L12-ordered Cu3Ag by DFT (r2SCAN) → electronic DOS in a window of about ±0.2 eV centered on the Fermi energy 0.296 states/eV per atom
(11-20) rhombohedral NiPdCo3 surface (space group #160), 7.6 Å film by DFT (PBEsol) → electronic DOS in a window of about ±0.2 eV centered on the Fermi energy 1.094 states/eV per atom, spin polarization around the Fermi energy -71.73 %, highest spin magnetic moment among all atomic sites 1.975 Bohr magnetons
(110) tetragonal TiZr2Hf2N5 surface (space group #107), 9.0 Å film by r2SCAN+SOC → electronic DOS in a window of about ±0.2 eV centered on the Fermi energy 0.414 states/eV per atom
WCo4Al (space group P-3m1), (10-10) surface, 8.0 Å film by hybrid DFT (HSE06) → electronic DOS in a window of about ±0.2 eV centered on the Fermi energy 0.257 states/eV per atom, spin polarization around the Fermi energy 10.68 %, highest spin magnetic moment among all atomic sites 2.203 Bohr magnetons
Sn3Ba, (0001)-cut slab, about 8 Å thick, with Pb for the outermost Sn by DFT (r2SCAN) (remark: doubtful) → electronic DOS in a window of about ±0.2 eV centered on the Fermi energy 0.582 states/eV per atom
Rh4Ni3Ge (space group I4/mmm), (100) surface, 5.7 Å film by DFT (PBEsol) → electronic DOS in a window of about ±0.2 eV centered on the Fermi energy 1.704 states/eV per atom, spin polarization around the Fermi energy -19.59 %, highest spin magnetic moment among all atomic sites 0.631 Bohr magnetons
(100) tetragonal Sn2Co2Ca surface (space group #139), 4.2 Å film by vdW-DF-cx+SOC → electronic DOS in a window of about ±0.2 eV centered on the Fermi energy 1.205 states/eV per atom, highest spin magnetic moment among all atomic sites 1.104 Bohr magnetons, maximum on-site orbital magnetic moment (absolute value) 0.115 Bohr magnetons
(110) tetragonal Bi4Rh surface (space group #125), 13.3 Å film by HSE12s (remark: doubtful) → electronic DOS in a window of about ±0.2 eV centered on the Fermi energy 0.408 states/eV per atom